First-principles data

compound	symmetry	case	functional	remark	result
PtSbSe	No. 198	at the r2SCAN equilibrium geometry	HSE06 + Boltzmann transport with a constant relaxation time	the same calculation in r2SCAN missed its lab check on Hall coefficients for a constant mean free path; the mean Hall coefficient's sign depends on the scattering that is assumed	ordinary weak-field Hall coefficient at 295 K (negative if electron-like) -6.45 ×10⁻¹⁰ m³/C
gaseous FeBr2(CO)	-	name: dibromo(carbonyl)iron	binary-encounter-Bethe (BEB) theory on Hartree-Fock orbitals with an ωB97M-V threshold	not checked against measurements; its ionization threshold is unsure; Hartree-Fock's electronic state may differ from DFT's	electron-impact ionization rate coefficient (Maxwellian electrons, kT = 2 eV) 4.4e-16 m³/s; electron-impact ionization rate coefficient (Maxwellian electrons, kT = 3 eV) 3.5e-15 m³/s; electron-impact ionization rate coefficient (Maxwellian electrons, kT = 5 eV) 2.2e-14 m³/s; electron-impact ionization rate coefficient (Maxwellian electrons, kT = 10 eV) 1e-13 m³/s
cyclo[CH2CH2CH2CH2CH] adsorbed on RuSi(110) (CsCl structure) with mixed Ru/Si termination	-	-	r2SCAN+rVV10//rev-vdW-DF2	the same calculation in rev-vdW-DF2 missed its lab check	formation energy (against CH4(g) and H2(g)) 4.20 eV
romarchite (SnO)	-	bromine-for-oxygen substitution	HSE06 + a hydrogenic model with r2SCAN's band mass	an unsure finite-size correction; this method missed its lab check	transition level above valence band (+1/0) 0.33 eV; transition level below conduction band (+1/0) 0.01 eV
gaseous Ti(SH)	-	name: (sulfanyl)titanium	PBE0-D3(BJ)//ωB97X-D3(BJ)	not checked against measurements	adiabatic ionization energy 6.72 eV; vertical electron affinity 0.87 eV; adiabatic electron affinity 0.90 eV; anion vertical detachment energy 0.95 eV
gas-phase reaction Si(nPr)(NMe2)3 → SiH(NMe2)3 + propene	-	-	ωB97M-V//PBE0-D3(BJ)	not checked against measurements	activation enthalpy at 298 K (one step) 336.8 kJ/mol; Gibbs energy of activation at 298 K and 1 bar (one step) 343 kJ/mol; Gibbs energy of activation at 500 K and 1 bar (one step) 346 kJ/mol; Gibbs energy of activation at 700 K and 1 bar (one step) 348 kJ/mol
gas-phase reaction SiH3N(CH3)2 → SiHN(CH3)2 + H2	-	-	transition-state theory on ωB97M-V//PBE0-D3(BJ) with Lindemann falloff	this method missed its lab check on main-group rates	log10 of the rate constant in s⁻¹ (300 °C, in 100 Pa of N2) -9.8
t-HfO2:Ba (P42/nmc) with 6.25% Ba on the cation sublattice and 3.12% charge-compensating V_O on the O sublattice	-	in-plane cell vectors of the polar phase's (001) plane scaled by +2% biaxial strain, own orientation of lowest energy, one special quasi-random Hf30Ba2O62 cell	PBEsol	not checked against measurements; the tetragonal cell is distorted, and is tetragonal only on average	shortest edge of the pseudocubic cell 5.046 Å; middle edge of the pseudocubic cell 5.117 Å; longest edge of the pseudocubic cell 5.379 Å
β-Si3N4(0001) with 6.0 NH2 and 6.0 NH per nm²	-	C atom (in C5H13O2Si; bonded to 3 H and O; 2.1 Å above the adsorbate-free surface's top heavy atom) of the adsorbed product of the step N-H* + Si(nPr)(OMe)3 → N-Si(nPr)(OMe)2* + MeOH, coverage 0.67 per nm²	r2SCAN+rVV10	the product may have lower forms	shortest bond length C-H 1.09 Å; longest bond length C-H 1.10 Å; bond length C-O 1.42 Å
clean C54-TiSi2(001)	-	bis(dimethylamino)dimethylsilane adsorbed, lateral cell area 1.57 nm², under 10 Pa of gas	transition-state theory on rev-vdW-DF2//r2SCAN+rVV10	not checked against measurements; the slab has a lower form	log10 of the equilibrium fractional coverage by the intact molecule, ignoring reactions (250 °C) -4.5
POCl3 on hydroxylated α-Al2O3(0001) with 15.3 bridging OH per nm²	-	molecular adsorption, coverage 0.73 nm⁻²	RPBE-D3//r2SCAN+rVV10	not checked against measurements	adsorption energy (negative if bound) -0.56 eV
gas-phase dissociation Se(vinyl) → Se + C2H3	-	-	ωB97M-V//ωB97X-D3(BJ)	not checked against measurements	bond dissociation energy at 0 K 3.20 eV
gaseous RuF(CO)2	-	name: dicarbonylfluororuthenium	PBE0-D3(BJ)//ωB97X-D3(BJ)	not checked against measurements; a ground state's spin is unsure	adiabatic ionization energy 9.22 eV
isolated K⁰–W⁰ atom pair	-	lowest-lying electronic state obtained	scalar-relativistic r2SCAN	-	highest occupied orbital energy (1.3 Å apart) -3.67 eV; highest occupied orbital energy (1.4 Å apart) -3.15 eV; highest occupied orbital energy (1.5 Å apart) -2.78 eV; highest occupied orbital energy (1.6 Å apart) -2.86 eV; highest occupied orbital energy (1.8 Å apart) -3.20 eV; highest occupied orbital energy (2 Å apart) -3.57 eV
an O vacancy in amorphous InGaZnO4 of low density (5.53 g/cm³)	-	mean over sites, Fermi level at the conduction band minimum, against ½O2	r2SCAN	a learned potential made the glass; not checked against measurements	formation energy (charge +2) 3.30 eV
zinc-blende InP	F-43m	Pt on In's site	r2SCAN+rVV10 with HSE06 band edges	spin-orbit coupling matters here, and is left out; less sure for a partly filled d or f shell	transition level above valence band (+1/0) 0.46 eV; transition level below conduction band (+1/0) 0.96 eV; transition level above valence band (0/-1) 0.87 eV; transition level below conduction band (0/-1) 0.54 eV
hexagonal MoSi2(10-11) surface reaction SiH4(ad) + Cl(ad) → SiH3(ad) + HCl(ad) (Si termination)	-	-	optB88-vdW//rev-vdW-DF2	not checked against measurements	reaction energy (each species adsorbed separately) 0.66 eV
IrSi	No. 62	(100) surface plane, outer planes as cut: Si/Ir2/Si/Si at depths of 0.0/1.0/2.0/2.8 Å, axes: 5.6 × 3.3 × 6.3 Å	r2SCAN+rVV10//rev-vdW-DF2	not checked against measurements	surface energy 3.0 J/m²
hydrogen interstitial defect in a-Ga-Zn-O, Ga/Zn = 5/1	-	Fermi level at the conduction band edge, relative to ½H2	HSE06 (relaxed in HSE06)	a learned potential made the glass; not checked against measurements; some of its traps are shallow in r2SCAN, and may ionise in a larger cell	standard deviation over sites of the formation energy (charge -1) 0.30 eV
Ru(0001), with a quarter layer of O in hcp hollows (2×2)	-	F atom (bonded to 3 Ru of the surface) of reacted CF (split into CO (with O from the slab, on Ru) and F (on Ru)), coverage 0.99 per nm²	PBEsol ΔSCF on r2SCAN+rVV10 geometries	its lab check passed, but had no case like this; other products may be lower	core-level F 1s binding energy (from the Fermi level, calibrated to one measured line) 683.19 eV
gas-phase ligand exchange Si(CH3)3(N(CH3)2) + AlCl3 → SiCl(CH3)3 + Al(N(CH3)2)Cl2	-	-	ωB97M-V//ωB97X-D3(BJ)	not checked against measurements	reaction enthalpy at 298 K -4.8 kJ/mol; Gibbs energy of reaction at 100 °C and 1 bar -3.5 kJ/mol; Gibbs energy of reaction at 200 °C and 1 bar -3.4 kJ/mol; Gibbs energy of reaction at 300 °C and 1 bar -3.4 kJ/mol; Gibbs energy of reaction at 400 °C and 1 bar -3.3 kJ/mol
amorphous SiO2 surface carrying 4.1 × 10¹⁴ OH/cm²	-	band of the bend of OH bonded to Si (mixed with the Si-O stretch of OH bonded to Si; one mode per cell) at the reacting site after the step O-H* + O-SiCl3* → (O)2SiCl2* + HCl (earlier: SiCl4 binds at O-H and loses Cl as HCl), simulation cell of 1.5 nm²	PBEsol	not checked against measurements; one small patch, and a learned potential made the glass; the product may have lower forms	infrared intensity (per cell, field normal to the surface) 1.1 km/mol
amorphous HfO2 with 6.7 OH per nm²	-	reaction C3H9Si* + H2O → C3H10OSi + H* at a full inhibitor layer of hexamethyldisilazane (bound by SiMe3(NHSiMe3) + H* → SiC3H9* + SiC3H11N; 2.5 per nm²), 1.19 nm² cell, gas at 10 Pa	transition-state theory on ωB97M-V//r2SCAN+rVV10	r2SCAN+rVV10 missed its lab check on layers' densities and losses; one patch of a glass that a learned potential made; with estimated vibrations	log10 of the net rate per site in s⁻¹, ignoring competing reactions (150 °C) -13.8; log10 of the net rate per site in s⁻¹, ignoring competing reactions (250 °C) -11.0; log10 of the net rate per site in s⁻¹, ignoring competing reactions (350 °C) -9.2; log10 of the net rate per site in s⁻¹, ignoring competing reactions (450 °C) -7.9
monoclinic (P21/c) ZrO2 with La on 6.25% of the cation sites, Si on 3.12% of the cation sites and compensating vacancies on 1.56% of the O sites	-	stress-free, one quasi-random Zr29La2SiO63 cell	r2SCAN+rVV10	not checked against measurements; the monoclinic phase is strongly distorted	mean optical permittivity 4.74